Relaxed structures from a DFT study of Ni(CH2CHCH2)2 adsorbed on Ni-terminated δ-Ni2Si(100) (axes b < a < c) precovered with 2.9 CH2CHCH2 per nm²

They can include metastable forms and reference structures, such as a clean host or a free molecule. Learned potentials proposed many of the starting structures, and made any amorphous part.

A slab (C15H25Ni49Si24), relaxed in rev-vdW-DF2 with the first 32 atoms held:
113
Lattice="10.2355 0 0 -0.551 10.2207 0 0 0 27.5" pbc="T T F"
Ni 0.311 1.679 6
Ni 7.85 4.234 6
Ni 5.154 6.789 6
Ni 2.457 9.344 6
Ni 4.737 0.949 6.646
Ni 2.041 3.504 6.646
Ni 9.58 6.059 6.646
Ni 6.883 8.614 6.646
Si 9.008 0.055 6.872
Si 6.311 2.61 6.872
Si 3.615 5.165 6.872
Si 0.918 7.72 6.872
Si 2.542 1.332 7.232
Si -0.155 3.887 7.232
Si 7.384 6.443 7.232
Si 4.687 8.998 7.232
Ni 8.507 2.226 7.459
Ni 5.81 4.782 7.459
Ni 3.114 7.337 7.459
Ni 0.417 9.892 7.459
Ni 6.777 0.401 8.104
Ni 4.081 2.956 8.104
Ni 1.384 5.511 8.104
Ni 8.923 8.067 8.104
Ni 0.762 2.154 8.508
Ni 8.3 4.709 8.508
Ni 5.604 7.264 8.508
Ni 2.907 9.819 8.508
Ni 9.268 0.329 9.154
Ni 6.571 2.884 9.154
Ni 3.874 5.439 9.154
Ni 1.178 7.994 9.154
Si 4.988 1.194 9.312
Si 2.301 3.773 9.314
Si 9.828 6.334 9.295
Si 7.124 8.885 9.341
Si 0.655 10.159 9.741
Si 8.762 2.481 9.766
Si 6.06 5.036 9.771
Si 3.347 7.578 9.787
Ni 2.778 1.587 9.912
Ni 0.105 4.158 9.896
Ni 7.632 6.723 9.928
Ni 4.908 9.222 9.986
Ni 7.198 0.821 10.505
Ni 4.499 3.384 10.573
Ni 1.814 5.948 10.604
Ni 9.359 8.6 10.621
Ni 7.943 4.317 11.015
Ni 2.43 9.379 11.031
Ni 0.372 1.712 11.054
Ni 5.21 6.801 11.053
Ni 9.585 6.09 11.525
Ni 4.695 0.896 11.554
Ni 2.062 3.518 11.566
Ni 6.86 8.621 11.603
Si 6.282 2.564 11.848
Si 3.632 5.105 12.015
Si 0.856 7.715 11.98
Si 8.954 0.04 12.081
Si 2.57 1.367 12.238
Ni 8.491 2.235 12.191
Si -0.15 3.884 12.197
Ni 3.057 7.282 12.244
Ni 5.884 4.755 12.283
Si 7.419 6.485 12.275
Si 4.693 8.99 12.37
Ni 0.431 9.944 12.514
Ni 6.745 0.497 12.911
Ni 8.932 8.118 13.021
Ni 4.182 2.935 13.053
Ni 1.327 5.508 13.082
H 3.005 7.56 13.946
C 3.922 8.248 14.043
Ni 6.683 2.827 14.088
C -0.016 4.211 14.316
H 9.129 4.072 14.361
H 5.486 6.761 14.372
H 3.461 9.117 14.541
C 0.513 10.123 14.513
H 4.058 4.874 14.625
H 0.538 3.328 14.657
C -0.04 8.809 14.749
H 2.107 0.022 14.829
H 0.439 0.754 14.804
C 6.417 0.324 14.857
H 8.875 1.698 14.853
C 4.539 3.937 14.921
C 0.407 5.492 14.858
H 9.878 6.261 14.943
C 4.879 7.505 14.903
H 0.701 8.018 14.865
H 6.491 9.645 14.941
C 3.711 2.794 15.028
C 8.843 8.496 15.009
H 5.381 0.075 15.098
H 2.629 2.92 15.107
H 6.313 5.112 15.204
C 1.731 5.738 15.194
H 8.164 9.325 15.215
C 8.077 2.149 15.447
C 5.916 4.104 15.366
H 2.393 4.907 15.42
H 4.095 1.885 15.499
H 8.597 7.573 15.541
C 6.857 1.483 15.609
H 2.031 6.696 15.623
H 8.384 2.895 16.185
C 5.027 7.65 16.225
H 6.21 1.806 16.431
H 6.146 3.744 16.375
H 5.744 7.045 16.783
H 4.448 8.381 16.795

A slab (C15H25Ni49Si24), relaxed in rev-vdW-DF2 with the first 32 atoms held:
113
Lattice="10.2355 0 0 -0.551 10.2207 0 0 0 27.5" pbc="T T F"
Ni 0.311 1.679 6
Ni 7.85 4.234 6
Ni 5.154 6.789 6
Ni 2.457 9.344 6
Ni 4.737 0.949 6.646
Ni 2.041 3.504 6.646
Ni 9.58 6.059 6.646
Ni 6.883 8.614 6.646
Si 9.008 0.055 6.872
Si 6.311 2.61 6.872
Si 3.615 5.165 6.872
Si 0.918 7.72 6.872
Si 2.542 1.332 7.232
Si -0.155 3.887 7.232
Si 7.384 6.443 7.232
Si 4.687 8.998 7.232
Ni 8.507 2.226 7.459
Ni 5.81 4.782 7.459
Ni 3.114 7.337 7.459
Ni 0.417 9.892 7.459
Ni 6.777 0.401 8.104
Ni 4.081 2.956 8.104
Ni 1.384 5.511 8.104
Ni 8.923 8.067 8.104
Ni 0.762 2.154 8.508
Ni 8.3 4.709 8.508
Ni 5.604 7.264 8.508
Ni 2.907 9.819 8.508
Ni 9.268 0.329 9.154
Ni 6.571 2.884 9.154
Ni 3.874 5.439 9.154
Ni 1.178 7.994 9.154
Si 4.988 1.194 9.313
Si 2.302 3.774 9.317
Si 9.828 6.335 9.294
Si 7.125 8.885 9.341
Si 0.657 10.161 9.74
Si 8.762 2.482 9.766
Si 6.061 5.037 9.771
Si 3.348 7.578 9.786
Ni 2.779 1.588 9.911
Ni 0.105 4.159 9.896
Ni 7.633 6.724 9.931
Ni 4.91 9.223 9.986
Ni 7.2 0.823 10.506
Ni 4.5 3.385 10.573
Ni 1.816 5.948 10.605
Ni 9.364 8.606 10.621
Ni 7.946 4.319 11.015
Ni 2.435 9.379 11.028
Ni 0.374 1.712 11.053
Ni 5.211 6.804 11.053
Ni 9.586 6.096 11.524
Ni 4.699 0.896 11.555
Ni 2.062 3.519 11.571
Ni 6.864 8.625 11.603
Si 6.286 2.565 11.848
Si 3.633 5.106 12.015
Si 0.86 7.718 11.976
Si 8.96 0.045 12.077
Si 2.574 1.368 12.235
Ni 8.497 2.241 12.196
Si -0.146 3.893 12.199
Ni 3.06 7.283 12.245
Ni 5.885 4.757 12.28
Si 7.421 6.489 12.281
Si 4.699 8.992 12.371
Ni 0.44 9.948 12.52
Ni 6.753 0.499 12.91
Ni 8.934 8.126 13.017
Ni 4.186 2.934 13.053
Ni 1.325 5.512 13.086
H 3.019 7.564 13.949
C 3.938 8.248 14.046
Ni 6.688 2.832 14.086
C -0.022 4.264 14.329
H 9.12 4.143 14.357
H 5.486 6.742 14.357
C 0.582 10.194 14.509
H 4.064 4.87 14.625
H 3.486 9.117 14.552
H 0.513 3.374 14.682
C 0.031 8.881 14.728
H 2.179 0.093 14.813
H 0.508 0.825 14.798
H 8.897 1.724 14.831
H 0.771 8.086 14.84
C 6.451 0.319 14.859
C 4.543 3.933 14.923
C 0.42 5.539 14.867
H -0.327 6.324 14.95
C 4.899 7.496 14.895
H 6.535 9.646 14.937
C 3.715 2.79 15.027
C 8.91 8.567 14.989
H 5.42 0.061 15.112
H 2.633 2.917 15.105
H 6.316 5.107 15.217
C 1.751 5.758 15.198
H 8.241 9.403 15.198
C 8.098 2.165 15.432
C 5.918 4.098 15.372
H 2.396 4.913 15.423
H 4.099 1.881 15.499
H 8.671 7.657 15.547
C 6.886 1.484 15.603
H 2.073 6.711 15.623
H 8.401 2.913 16.168
C 5.074 7.646 16.212
H 6.244 1.802 16.431
H 6.145 3.732 16.38
H 5.792 7.032 16.76
H 4.516 8.388 16.79

A slab (C15H25Ni49Si24), relaxed in rev-vdW-DF2 with the first 32 atoms held:
113
Lattice="10.2355 0 0 -0.551 10.2207 0 0 0 27.5" pbc="T T F"
Ni 0.311 1.679 6
Ni 7.85 4.234 6
Ni 5.154 6.789 6
Ni 2.457 9.344 6
Ni 4.737 0.949 6.646
Ni 2.041 3.504 6.646
Ni 9.58 6.059 6.646
Ni 6.883 8.614 6.646
Si 9.008 0.055 6.872
Si 6.311 2.61 6.872
Si 3.615 5.165 6.872
Si 0.918 7.72 6.872
Si 2.542 1.332 7.232
Si -0.155 3.887 7.232
Si 7.384 6.443 7.232
Si 4.687 8.998 7.232
Ni 8.507 2.226 7.459
Ni 5.81 4.782 7.459
Ni 3.114 7.337 7.459
Ni 0.417 9.892 7.459
Ni 6.777 0.401 8.104
Ni 4.081 2.956 8.104
Ni 1.384 5.511 8.104
Ni 8.923 8.067 8.104
Ni 0.762 2.154 8.508
Ni 8.3 4.709 8.508
Ni 5.604 7.264 8.508
Ni 2.907 9.819 8.508
Ni 9.268 0.329 9.154
Ni 6.571 2.884 9.154
Ni 3.874 5.439 9.154
Ni 1.178 7.994 9.154
Si 4.993 1.235 9.337
Si 2.314 3.763 9.325
Si 9.835 6.335 9.298
Si 7.148 8.891 9.312
Si 6.054 5.058 9.717
Si 0.672 10.144 9.723
Si 8.746 2.474 9.8
Si 3.343 7.592 9.777
Ni 0.104 4.142 9.885
Ni 7.625 6.708 9.903
Ni 4.927 9.257 9.877
Ni 2.798 1.58 9.958
Ni 7.192 0.85 10.592
Ni 4.565 3.471 10.615
Ni 1.814 5.989 10.615
Ni 9.391 8.546 10.626
Ni 0.366 1.604 11.052
Ni 7.777 4.269 11.058
Ni 5.131 6.769 11.072
Ni 2.387 9.33 11.07
Ni 9.529 6.012 11.511
Ni 6.877 8.577 11.544
Ni 4.708 0.92 11.567
Ni 2.041 3.423 11.553
Si 3.538 5.116 12.014
Si 8.41 10.219 12.043
Si 6.251 2.571 12.072
Si -0.185 3.811 12.136
Si 0.819 7.633 12.083
Si 4.736 8.941 12.135
Si 7.362 6.417 12.212
Si 2.551 1.277 12.335
Ni 8.482 2.203 12.287
Ni 3.038 7.322 12.448
Ni 5.779 4.813 12.64
Ni 0.388 9.835 12.614
Ni 6.768 0.407 13.008
Ni 4.086 2.952 12.993
Ni 1.28 5.399 12.952
Ni 8.881 8.001 13.016
Ni 3.213 9.633 13.594
C 9.691 3.18 14.03
H 2.891 6.948 14.121
H 0.18 2.397 14.276
H 8.695 2.968 14.445
C -0.064 4.537 14.428
H 9.392 5.289 14.529
C 6.264 5.263 14.577
C 0.008 9.825 14.6
C 4.925 4.814 14.662
H 4.152 5.581 14.704
C 3.306 7.89 14.658
H 6.44 6.325 14.765
H 4.381 7.73 14.835
H 0.379 0.651 14.871
C 7.118 1.039 14.899
C 4.493 3.463 14.883
H 7.076 4.599 14.891
C 1.227 4.797 14.902
C 9.108 8.954 14.862
H 6.797 2.069 15.041
H 1.897 3.951 15.044
C 9.144 7.563 15.005
H 0.972 9.481 14.99
C 5.635 10.211 15.007
H -0.133 7.055 15.093
H 8.151 9.43 15.063
C 4.74 0.153 15.178
H 8.163 0.873 15.158
H 4.405 1.188 15.187
H 6.03 9.207 15.212
H 5.269 2.804 15.272
H 3.55 3.349 15.428
H 1.421 5.668 15.532
H 8.293 7.059 15.466
H 1.489 7.831 15.902
C 2.58 7.832 15.94
H 3.801 9.824 16.042
C 3.162 7.79 17.153
H 4.249 7.766 17.265
H 2.567 7.767 18.067

A slab (C15H25Ni49Si24), relaxed in rev-vdW-DF2 with the first 32 atoms held:
113
Lattice="10.2355 0 0 -0.551 10.2207 0 0 0 27.5" pbc="T T F"
Ni 0.311 1.679 6
Ni 7.85 4.234 6
Ni 5.154 6.789 6
Ni 2.457 9.344 6
Ni 4.737 0.949 6.646
Ni 2.041 3.504 6.646
Ni 9.58 6.059 6.646
Ni 6.883 8.614 6.646
Si 9.008 0.055 6.872
Si 6.311 2.61 6.872
Si 3.615 5.165 6.872
Si 0.918 7.72 6.872
Si 2.542 1.332 7.232
Si -0.155 3.887 7.232
Si 7.384 6.443 7.232
Si 4.687 8.998 7.232
Ni 8.507 2.226 7.459
Ni 5.81 4.782 7.459
Ni 3.114 7.337 7.459
Ni 0.417 9.892 7.459
Ni 6.777 0.401 8.104
Ni 4.081 2.956 8.104
Ni 1.384 5.511 8.104
Ni 8.923 8.067 8.104
Ni 0.762 2.154 8.508
Ni 8.3 4.709 8.508
Ni 5.604 7.264 8.508
Ni 2.907 9.819 8.508
Ni 9.268 0.329 9.154
Ni 6.571 2.884 9.154
Ni 3.874 5.439 9.154
Ni 1.178 7.994 9.154
Si 9.834 6.333 9.236
Si 4.987 1.195 9.327
Si 2.31 3.77 9.317
Si 7.121 8.89 9.37
Si 0.652 10.144 9.732
Si 8.76 2.486 9.765
Si 6.048 5.044 9.772
Si 3.348 7.581 9.794
Ni 2.778 1.578 9.909
Ni 0.109 4.152 9.858
Ni 7.645 6.73 9.898
Ni 4.902 9.224 10.019
Ni 7.187 0.842 10.509
Ni 4.488 3.398 10.573
Ni 1.838 5.934 10.607
Ni 9.382 8.588 10.709
Ni 0.367 1.679 11.04
Ni 7.918 4.33 11.008
Ni 5.245 6.841 11.036
Ni 2.398 9.393 11.039
Ni 9.602 6.081 11.434
Ni 4.703 0.892 11.578
Ni 2.065 3.459 11.56
Ni 6.921 8.623 11.655
Si 6.266 2.572 11.852
Si 8.973 0.093 11.971
Si 0.905 7.687 12.027
Si -0.126 3.884 12.122
Si 3.588 5.101 12.071
Si 2.569 1.306 12.239
Ni 8.507 2.294 12.217
Si 7.426 6.457 12.216
Ni 3.12 7.311 12.242
Ni 5.852 4.775 12.265
Si 4.769 9.039 12.429
Ni 0.386 9.896 12.584
Ni 6.825 0.543 12.939
Ni 1.298 5.454 12.981
Ni 4.167 2.939 13.055
Ni 9.11 7.725 13.267
Ni 6.709 3 14.036
H 3.029 7.642 13.971
C 3.964 8.31 14.081
H 8.68 5.249 14.28
C 1.376 0.407 14.445
H 9.482 0.586 14.42
H 5.521 6.818 14.383
H 1.446 1.492 14.538
C -0.487 10.094 14.524
C 9.168 6.179 14.609
H 3.538 9.198 14.579
H 3.852 4.869 14.722
C 0.376 5.973 14.83
C 6.864 0.397 14.922
H 9.048 2.3 14.856
H 0.435 3.808 14.889
C 4.444 3.969 14.932
C 1.018 4.732 14.87
C 4.926 7.559 14.928
H 1.652 10.074 14.902
C 3.751 2.747 15.041
C 9.385 8.784 14.973
H 7.146 9.908 14.985
H 2.673 2.769 15.177
H 6.168 5.238 15.166
H 0.959 6.82 15.205
C 5.831 4.208 15.311
H 1.999 4.684 15.343
H 5.394 10.141 15.274
C 8.145 2.578 15.402
H 8.399 8.71 15.448
H 4.255 1.868 15.454
H 8.643 6.563 15.497
C 7.072 1.683 15.567
H -0.076 8.28 15.558
H 8.274 3.398 16.113
C 5.102 7.708 16.245
H 6.096 3.854 16.316
H 6.353 1.932 16.354
H 5.83 7.106 16.792
H 4.531 8.439 16.825

A slab (C15H25Ni49Si24), relaxed in rev-vdW-DF2 with the first 32 atoms held:
113
Lattice="10.2355 0 0 -0.551 10.2207 0 0 0 27.5" pbc="T T F"
Ni 0.311 1.679 6
Ni 7.85 4.234 6
Ni 5.154 6.789 6
Ni 2.457 9.344 6
Ni 4.737 0.949 6.646
Ni 2.041 3.504 6.646
Ni 9.58 6.059 6.646
Ni 6.883 8.614 6.646
Si 9.008 0.055 6.872
Si 6.311 2.61 6.872
Si 3.615 5.165 6.872
Si 0.918 7.72 6.872
Si 2.542 1.332 7.232
Si -0.155 3.887 7.232
Si 7.384 6.443 7.232
Si 4.687 8.998 7.232
Ni 8.507 2.226 7.459
Ni 5.81 4.782 7.459
Ni 3.114 7.337 7.459
Ni 0.417 9.892 7.459
Ni 6.777 0.401 8.104
Ni 4.081 2.956 8.104
Ni 1.384 5.511 8.104
Ni 8.923 8.067 8.104
Ni 0.762 2.154 8.508
Ni 8.3 4.709 8.508
Ni 5.604 7.264 8.508
Ni 2.907 9.819 8.508
Ni 9.268 0.329 9.154
Ni 6.571 2.884 9.154
Ni 3.874 5.439 9.154
Ni 1.178 7.994 9.154
Si 2.299 3.762 9.238
Si 4.996 1.224 9.345
Si 9.817 6.339 9.348
Si 7.148 8.875 9.354
Si 0.664 10.159 9.717
Si 8.739 2.463 9.797
Si 6.059 5.034 9.775
Si 3.345 7.588 9.78
Ni 2.786 1.58 9.917
Ni 0.094 4.147 9.871
Ni 4.924 9.25 9.895
Ni 7.628 6.702 10
Ni 7.156 0.822 10.573
Ni 4.54 3.37 10.599
Ni 1.783 5.978 10.571
Ni 9.398 8.588 10.629
Ni 7.927 4.311 11.01
Ni 5.211 6.869 11.001
Ni 2.408 9.364 11.025
Ni 0.36 1.63 11.094
Ni 2.028 3.465 11.429
Ni 4.7 0.919 11.599
Ni 9.587 6.049 11.609
Ni 6.938 8.59 11.617
Si 3.6 5.151 11.872
Si 0.889 7.697 11.996
Si 8.995 0.036 12.074
Ni 8.457 2.224 12.202
Si 6.204 2.545 12.159
Si -0.182 3.838 12.15
Ni 5.824 4.766 12.225
Si 4.79 8.964 12.19
Si 2.564 1.32 12.255
Ni 3.105 7.32 12.292
Si 7.47 6.476 12.447
Ni 0.462 9.903 12.628
Ni 1.404 5.272 12.924
Ni 6.798 0.442 13.016
Ni 3.922 3.123 13.028
Ni 9.036 8.091 13.036
Ni 3.12 9.586 13.542
H 5.585 5.255 13.915
C 6.509 5.902 14.083
H 3.326 7.028 14.204
H 6.04 6.869 14.339
H 8.266 3.694 14.352
H 1.715 7.788 14.525
C 0.093 10.015 14.616
C 1.549 4.322 14.66
C 2.795 7.904 14.675
H 0.402 0.854 14.778
C 2.639 3.352 14.814
C 6.951 1.125 14.925
C 9.216 9.11 14.861
C 6.053 0.048 14.993
H 4.327 1.29 14.958
H 6.57 2.143 15.017
H 2.347 2.315 15.017
C 3.98 3.714 14.997
H 0.578 3.928 14.983
C 9.271 7.722 15.041
H 8.235 9.57 14.997
C 4.599 0.239 15.071
H 4.194 4.779 15.117
H 1.045 9.736 15.084
H 7.99 1.011 15.245
H 1.768 5.283 15.17
H -0.02 7.197 15.202
C 8.018 4.238 15.268
C 7.217 5.307 15.256
H 5.883 9.276 15.27
H 4.672 3.051 15.518
H 8.402 7.223 15.46
H 3.631 10.037 15.99
C 3.083 7.883 16.117
H 8.449 3.871 16.203
H 7.013 5.801 16.215
H 4.855 6.707 16.19
C 4.104 7.273 16.743
H 2.354 8.421 16.74
H 4.213 7.313 17.827

A slab (C15H25Ni49Si24), relaxed in rev-vdW-DF2 with the first 32 atoms held:
113
Lattice="10.2355 0 0 -0.551 10.2207 0 0 0 27.5" pbc="T T F"
Ni 0.311 1.679 6
Ni 7.85 4.234 6
Ni 5.154 6.789 6
Ni 2.457 9.344 6
Ni 4.737 0.949 6.646
Ni 2.041 3.504 6.646
Ni 9.58 6.059 6.646
Ni 6.883 8.614 6.646
Si 9.008 0.055 6.872
Si 6.311 2.61 6.872
Si 3.615 5.165 6.872
Si 0.918 7.72 6.872
Si 2.542 1.332 7.232
Si -0.155 3.887 7.232
Si 7.384 6.443 7.232
Si 4.687 8.998 7.232
Ni 8.507 2.226 7.459
Ni 5.81 4.782 7.459
Ni 3.114 7.337 7.459
Ni 0.417 9.892 7.459
Ni 6.777 0.401 8.104
Ni 4.081 2.956 8.104
Ni 1.384 5.511 8.104
Ni 8.923 8.067 8.104
Ni 0.762 2.154 8.508
Ni 8.3 4.709 8.508
Ni 5.604 7.264 8.508
Ni 2.907 9.819 8.508
Ni 9.268 0.329 9.154
Ni 6.571 2.884 9.154
Ni 3.874 5.439 9.154
Ni 1.178 7.994 9.154
Si 4.988 1.21 9.235
Si 2.298 3.779 9.315
Si 9.836 6.333 9.335
Si 7.138 8.885 9.315
Si 8.748 2.485 9.776
Si 6.043 5.037 9.785
Si 3.348 7.589 9.75
Si 0.655 10.139 9.754
Ni 2.768 1.58 9.88
Ni 0.097 4.152 9.923
Ni 7.627 6.708 9.927
Ni 4.92 9.235 9.902
Ni 7.184 0.84 10.52
Ni 4.493 3.377 10.561
Ni 1.86 5.973 10.622
Ni 9.362 8.56 10.616
Ni 7.912 4.311 11.043
Ni 0.343 1.665 11.056
Ni 5.116 6.823 11.084
Ni 2.405 9.291 11.112
Ni 4.686 0.895 11.416
Ni 2.034 3.455 11.541
Ni 6.839 8.611 11.545
Ni 9.585 6.066 11.572
Si 6.266 2.569 11.994
Si 0.875 7.681 12.048
Si 8.901 0.028 12.063
Si 3.585 5.052 12.089
Si 2.509 1.276 12.172
Ni 8.483 2.23 12.213
Si -0.146 3.88 12.248
Ni 5.809 4.766 12.241
Si 4.626 8.964 12.204
Si 7.375 6.461 12.251
Ni 0.348 9.878 12.536
Ni 3.072 7.274 12.564
Ni 6.625 0.444 12.898
Ni 4.12 2.793 12.955
Ni 1.375 5.445 13.002
Ni 8.858 8.082 13.01
C 0.092 9.96 14.549
C 2.888 7.183 14.592
H 0.027 0.631 14.722
H 3.858 0.667 14.689
C 6.009 0.922 14.744
H 8.203 4.809 14.729
C 4.644 1.43 14.75
C 2.445 5.821 14.809
H 3.256 5.09 14.884
H 3.927 7.37 14.893
H 2.207 7.988 14.892
C 9.705 8.688 14.862
H 1.115 10.069 14.934
C 4.241 2.752 14.987
C 1.137 5.328 15.005
C 8.328 8.421 14.959
H 7.613 9.247 14.983
H 6.752 1.635 15.127
H 0.152 7.88 15.138
H 5.531 10.158 15.233
H 3.202 2.923 15.289
H 4.979 3.482 15.329
H 0.303 5.984 15.267
H 1.028 4.299 15.355
H 8.009 7.496 15.442
C 7.754 4.419 15.652
H 6.34 6.061 15.781
H 9.317 2.938 15.903
C 6.741 5.179 16.286
C 8.43 3.392 16.352
H 6.066 4.713 17.014
H 7.897 2.76 17.072
Ni 8.455 5.143 17.343
H 9.065 7.511 17.705
H 0.615 5.535 17.803
C 8.479 6.872 18.375
C -0.112 5.053 18.465
H 7.576 7.33 18.78
H 0.229 4.131 18.939
C 9.096 5.809 19.075
H 8.584 5.389 19.949

A slab (C15H25Ni49Si24), relaxed in rev-vdW-DF2 with the first 32 atoms held:
113
Lattice="10.2355 0 0 -0.551 10.2207 0 0 0 27.5" pbc="T T F"
Ni 0.311 1.679 6
Ni 7.85 4.234 6
Ni 5.154 6.789 6
Ni 2.457 9.344 6
Ni 4.737 0.949 6.646
Ni 2.041 3.504 6.646
Ni 9.58 6.059 6.646
Ni 6.883 8.614 6.646
Si 9.008 0.055 6.872
Si 6.311 2.61 6.872
Si 3.615 5.165 6.872
Si 0.918 7.72 6.872
Si 2.542 1.332 7.232
Si -0.155 3.887 7.232
Si 7.384 6.443 7.232
Si 4.687 8.998 7.232
Ni 8.507 2.226 7.459
Ni 5.81 4.782 7.459
Ni 3.114 7.337 7.459
Ni 0.417 9.892 7.459
Ni 6.777 0.401 8.104
Ni 4.081 2.956 8.104
Ni 1.384 5.511 8.104
Ni 8.923 8.067 8.104
Ni 0.762 2.154 8.508
Ni 8.3 4.709 8.508
Ni 5.604 7.264 8.508
Ni 2.907 9.819 8.508
Ni 9.268 0.329 9.154
Ni 6.571 2.884 9.154
Ni 3.874 5.439 9.154
Ni 1.178 7.994 9.154
Si 2.295 3.777 9.226
Si 4.999 1.22 9.298
Si 9.824 6.346 9.351
Si 7.154 8.857 9.37
Si 8.759 2.488 9.701
Si 3.367 7.603 9.711
Si 6.04 5.036 9.798
Si 0.654 10.14 9.804
Ni 2.778 1.58 9.881
Ni 0.102 4.173 9.88
Ni 4.951 9.269 9.9
Ni 7.609 6.652 10.042
Ni 9.344 8.496 10.538
Ni 7.264 0.867 10.594
Ni 4.508 3.387 10.576
Ni 1.837 6.087 10.667
Ni 7.913 4.153 11.039
Ni 0.22 1.736 11.07
Ni 5.091 6.859 11.076
Ni 2.518 9.29 11.055
Ni 2.052 3.503 11.408
Ni 4.685 0.949 11.524
Ni 9.586 6.066 11.606
Ni 6.869 8.528 11.619
Si 6.273 2.528 12.03
Si 3.576 5.163 12.025
Si 9.972 3.9 12.146
Si 8.388 10.208 12.065
Si 2.527 1.335 12.186
Ni 5.809 4.751 12.21
Si 0.887 7.662 12.229
Si 4.676 8.993 12.197
Ni 0.407 9.914 12.216
Si 7.475 6.437 12.487
Ni 8.467 2.149 12.712
Ni 3.104 7.34 12.678
Ni 6.673 0.341 12.958
Ni 4.007 2.992 13.002
Ni 1.396 5.284 12.996
Ni 8.974 8.145 12.974
Ni 0.986 2.569 13.471
H 6.413 4.483 13.898
C 7.084 5.379 14.11
H 2.775 9.511 14.232
H 8.054 4.877 14.273
C 3.599 8.799 14.35
C 4.95 9.42 14.356
C 7.952 1.714 14.646
H 2.105 4.981 14.658
C 3.251 7.488 14.717
H 5.443 0.202 14.815
C 1.823 3.892 14.783
H 5.723 8.793 14.816
H 0.192 0.455 14.875
H 7.825 0.665 14.943
C 9.253 2.256 14.937
C 4.347 3.594 14.912
H 4.5 4.672 14.938
C 8.793 8.286 14.949
H 7.12 2.353 14.956
C 3.044 3.094 14.98
C 0.231 1.528 15.062
H 4.013 6.798 15.08
H 2.244 7.312 15.092
H 8.522 9.338 15.104
H 7.963 7.639 15.245
H 5.159 2.999 15.342
H 9.271 3.304 15.262
H 5.894 6.853 15.254
H 2.909 2.083 15.376
C 6.558 5.994 15.363
H 1.102 3.85 15.611
C -0.202 7.925 15.626
H 0.577 8.7 15.667
H 0.902 1.813 15.877
H 9.549 5.931 16.199
C 0.055 6.732 16.208
C 6.817 5.545 16.598
H 0.994 6.533 16.727
H 7.466 4.683 16.773
H 6.396 6.032 17.479

A slab (C15H25Ni49Si24), relaxed in rev-vdW-DF2 with the first 32 atoms held:
113
Lattice="10.2355 0 0 -0.551 10.2207 0 0 0 27.5" pbc="T T F"
Ni 0.311 1.679 6
Ni 7.85 4.234 6
Ni 5.154 6.789 6
Ni 2.457 9.344 6
Ni 4.737 0.949 6.646
Ni 2.041 3.504 6.646
Ni 9.58 6.059 6.646
Ni 6.883 8.614 6.646
Si 9.008 0.055 6.872
Si 6.311 2.61 6.872
Si 3.615 5.165 6.872
Si 0.918 7.72 6.872
Si 2.542 1.332 7.232
Si -0.155 3.887 7.232
Si 7.384 6.443 7.232
Si 4.687 8.998 7.232
Ni 8.507 2.226 7.459
Ni 5.81 4.782 7.459
Ni 3.114 7.337 7.459
Ni 0.417 9.892 7.459
Ni 6.777 0.401 8.104
Ni 4.081 2.956 8.104
Ni 1.384 5.511 8.104
Ni 8.923 8.067 8.104
Ni 0.762 2.154 8.508
Ni 8.3 4.709 8.508
Ni 5.604 7.264 8.508
Ni 2.907 9.819 8.508
Ni 9.268 0.329 9.154
Ni 6.571 2.884 9.154
Ni 3.874 5.439 9.154
Ni 1.178 7.994 9.154
Si 4.986 1.232 9.332
Si 9.839 6.32 9.326
Si 7.145 8.884 9.31
Si 2.3 3.768 9.351
Si 6.065 5.061 9.71
Si 0.672 10.162 9.719
Si 8.744 2.473 9.78
Si 3.336 7.584 9.797
Ni 7.64 6.712 9.912
Ni 4.913 9.242 9.881
Ni 2.798 1.599 9.963
Ni 0.089 4.12 9.96
Ni 7.147 0.787 10.537
Ni 4.558 3.489 10.6
Ni 1.798 5.945 10.582
Ni 9.409 8.554 10.619
Ni 5.196 6.784 11.048
Ni 2.413 9.411 11.047
Ni 0.395 1.635 11.074
Ni 7.782 4.3 11.064
Ni 4.733 0.957 11.571
Ni 2.04 3.462 11.603
Ni 9.563 5.986 11.557
Ni 6.906 8.588 11.55
Si 9.012 0.002 12.043
Si 3.56 5.146 12.028
Si 0.852 7.649 12.02
Ni 8.458 2.176 12.088
Si 6.26 2.614 12.054
Si 7.406 6.431 12.233
Ni 3.094 7.378 12.242
Si 4.768 8.993 12.163
Si 2.572 1.328 12.343
Si -0.176 3.802 12.314
Ni 0.45 9.847 12.628
Ni 5.796 4.867 12.669
Ni 6.826 0.441 12.975
Ni 4.139 3.008 12.994
Ni 1.379 5.522 12.97
Ni 8.91 8.035 12.996
Ni 3.229 9.73 13.617
C 9.866 3.604 14.259
H 2.674 7.371 14.268
H 0.241 2.746 14.576
H 8.823 3.472 14.576
C 4.996 4.984 14.639
C 6.299 5.524 14.551
C 0.139 9.861 14.624
C 0.214 4.912 14.666
H 4.162 5.689 14.671
H 6.4 6.603 14.69
H 10.201 0.435 14.839
C 4.689 3.595 14.842
H 9.746 5.731 14.82
H 4.333 7.807 14.835
C -0.323 8.502 14.815
C 7.248 0.959 14.887
H 7.152 4.93 14.898
H 0.46 7.75 14.936
C 3.275 8.109 14.852
C 6.195 0.033 14.965
H 4.546 1.404 15.025
C 1.55 5.074 14.996
C 8.583 8.069 14.99
C 4.773 0.35 15.133
H 8.261 0.632 15.125
H 7.07 2.022 15.052
H 2.167 4.181 15.091
H 1.125 10.082 15.053
H 5.542 3.005 15.187
H 7.801 8.796 15.206
H 5.915 9.209 15.163
H 3.779 3.379 15.417
H 8.418 7.079 15.418
H 1.888 5.953 15.544
H 3.812 10.167 16.064
C 2.795 8.149 16.241
H 1.727 8.312 16.414
H 4.658 7.844 17.232
C 3.581 8.012 17.326
H 3.172 8.055 18.336
